heavily nitrogen-doped 4H-SiC (P6_3mc) with 1.56% carbon-site substitution (7.6×10²⁰ cm⁻³), neutral dopant in a periodic supercell, quasi-cubic site with 4 Si neighbors, undoped r2SCAN lattice parameters, 3m site symmetry, without SOC; DFT (r2SCAN) (remark: not checked against measurements; another form is close in energy, and other methods may prefer it); band velocity relative to the undoped band's (corrected for the array's band folding, at the Fermi surface): 1; spectral weight kept by the unfolded band (at the Fermi surface): 96 %; share of the band on N (at the Fermi surface): 3.7 %; share of the band on the replaced atom before doping (at the Fermi surface): 0.7 %